Computed values

| Crystal | Space group | System | Method | Remark | Result |
|---|---|---|---|---|---|
| Ba1 Ge2 Pd1 | #166 | (11-20) facet, slab thickness = 6.4 Å | r²SCAN | - | nearest-neighbor distance averaged over all atoms 2.735 Å; slab thickness between the outermost nuclei 4.841 Å; separation of the closest pair of atoms 2.476 Å |
| HfTiMnRh | P4mm | (110) surface, 10.9 Å film | GGA-PBEsol | - | specific surface energy 2.49 J/m² |
| Ga6PAs5 | P-4m2 | neutral P-on-As antisite (site 2 of 3), 24-atom cell | r²SCAN | - | calculated max. energy gap near E<sub>F</sub> 1.169 eV; calculated highest occupied to lowest unoccupied eigenvalue gap 1.169 eV |
| Fe1 Ni2 | #139 | (110) facet, slab thickness = 5.2 Å | WC | doubtful: it includes the strain energy of another functional's geometry | specific surface energy 2.93 J/m² |
| Ti2MoGa2 | P4/mbm | Zn substituting for Ga, 1 in 12 | HSE | - | substitutional energy 1.30 eV |
| Ni1 Ru2 Y3 | #123 | neutral Ru<sub>Y</sub> center (8-fold site), 24-atom cell, chemical potentials of the pure elements | HSE | doubtful: it includes the strain energy of another functional's geometry | defect formation energy 1.98 eV |
| D03 Fe<sub>3</sub>Ga | - | - | r2SCAN-L | doubtful: the average over energy may be far from the value at the Fermi level itself, and can even change the other way | electronic density of states near the Fermi level (within about 0.4 eV) 0.881 states/eV per atom |
| Li5ReO6 | C2/m | Pb substituting for Li (site 1 of 3), 1 in 20 | r2SCAN+rVV10 | - | total spin moment per cell 1 μ_B; largest local spin magnetic moment μ<sub>spin</sub> 0.249 μ_B |
| Ir6 Ta7 | #166 | (10-11) facet, slab thickness = 4.5 Å | HSE03 | doubtful: it includes the strain energy of another functional's geometry | specific surface energy 3.01 J/m² |
| Ge2 Lu2 O7 | #12 | - | vdW-DF2 | - | average electron effective mass 0.40 m₀ |
| F6 Mg1 Ti1 | #225 | - | r²SCAN | - | lattice parameter a 7.687 Å |
| Cu2 Ir1 Mg3 | #164 | (10-10) facet, slab thickness = 3.8 Å | r²SCAN | - | work function 3.09 eV |
| Ba1 Br3 Rb1 | #59 | Sr<sub>Rb</sub> center, 1 in every 6 substituted | HSE | - | substitutional energy 0.71 eV |
| Ga2 Ni1 Rh1 Sr1 | #119 | Pt<sub>Rh</sub> center, 1 in every 5 substituted | r²SCAN | - | electronic density of states near the Fermi level (within about 0.4 eV) 0.425 states/eV per atom |
| O2 Sr1 Zn1 | #166 | (11-20) facet, slab thickness = 5.7 Å | HSE | - | nearest-neighbor distance averaged over all atoms 1.916 Å; slab thickness between the outermost nuclei 3.692 Å; separation of the closest pair of atoms 1.747 Å |
| Au1 Cu4 Y5 | #123 | (101) facet, slab thickness = 10.2 Å | r²SCAN | - | nearest-neighbor distance averaged over all atoms 2.868 Å; slab thickness between the outermost nuclei 9.305 Å; separation of the closest pair of atoms 2.569 Å |